In-Ga-O in the amorphous phase (In:Ga at. ratio 3:1), O atom (bonded to 3 In and 1 Ga; 3.93 Å from the defect) at an O vacancy holding one H (charge +1; as H on metal; the missing O was bonded to 3 In and 1 Ga; nearest metals In at 2.0 Å, In at 2.1 Å, Ga at 2.1 Å, In at 2.7 Å and Ga at 3.7 Å) by r²SCAN (remark: not checked against measurements; a learned potential made the glass; without the cell's charged background, about 0.2 eV higher per unit of positive charge; with the core hole its sign may differ) => O 1s BE shift (initial state only) vs. mean O BE of the defect-free film -0.03 eV, O 1s BE shift (initial state only, same atom, defective minus pristine) 0.22 eV